Simulation summary

| formula | space group | functional | remark | magnetic moment [μ_B/atom] |
|---|---|---|---|---|
| Ir2NpSi2 | I4/mmm | r2SCAN | the magnetic order is undecided | 0.00 |
| NeAs4XeO6 | Cm | vdW-DF3-opt2 | - | 0.00 |